Compound & Space group & System & Theory & Remark & Δρ$_⊥$/ρ$_0$ (orbital, averaged over three axes, Bλ = 100 T·nm) [%] & Δρ$_⊥$/ρ$_0$ (orbital, averaged over three axes, Bλ = 1000 T·nm) [%] & Longitudinal orbital MR ratio [ρ(B) − ρ(0)]/ρ(0) at Bℓ = 100 T nm, three-axis mean [%] & Longitudinal orbital MR ratio [ρ(B) − ρ(0)]/ρ(0) at Bℓ = 1000 T nm, three-axis mean [%] \\
\hline
AlNiZr & P-62m, hexagonal & r2SCAN lattice parameters and atomic positions & LAK + Boltzmann transport with a constant mean free path & not checked against measurements & 1.0 & 35 & 0.40 & 14 \\